Simulation summary

At the DFT-PBEsol level, orthorhombic TiMn₃Au₈ (No. 71) (remark: doubtful: it relaxed to a cell whose proportions differ from the given one's by over 8%) shows an energy of formation of -0.16 eV/atom. According to DFT-r2SCAN, tetragonal LaCo₂Ga₂ (No. 139) has an energy of formation of -0.33 eV/atom.